At the PBEsol level, Mn diffusion along the Σ9 (114)[1-10] symmetric tilt grain boundary in fcc Cu (remark: the same calculation in r2SCAN missed its lab check) shows an energy change on segregation from the lowest-energy site in bulk Cu (negative if energetically favourable) of -0.19 eV.